First-principles data

isolated slab with 6 metal-atom layers built from bulk P21/c ZrO₂ in the (010) orientation, -1.5% in-plane biaxial strain, unpassivated by r²SCAN+rVV10 (remark: not checked against measurements) -> mean surface M–(μ_2-O) bond distance 1.98 Å, ⟨q_Bader⟩ of surface O_2c -1.24 e, mean surface M–(μ_4-O) bond distance 2.22 Å, ⟨q_Bader⟩ of surface O_4c -1.38 e
a-SiO₂ slab with 4.1 surface OH per nm², reaction O-H* + Ru(dmbd)(CO)3 → O-Ru(CO)3(dmbd·H)* (Ru(dmbd)(CO)3 = tricarbonyl(2,3-dimethylbutadiene)ruthenium) at a full inhibitor layer of bis(dimethylamino)dimethylsilane (bound by SiMe2(NMe2)2 + H* → SiC4H12N* + C2H7N; 2.1 per nm²), less one molecule per cell,, surface cell area 1.45 nm², p = 10 Pa by transition-state theory on ωB97M-V//r²SCAN+rVV10 (remark: not checked against measurements; one patch of a glass that a learned potential made; the reference layer relaxed to a lower form; the slab has a lower form; with estimated vibrations) -> base-10 logarithm of the per-site net rate in s⁻¹ at 150 °C, assuming no competing reactions -20.7, base-10 logarithm of the per-site net rate in s⁻¹ at 250 °C, assuming no competing reactions -17.4, base-10 logarithm of the per-site net rate in s⁻¹ at 350 °C, assuming no competing reactions -15.2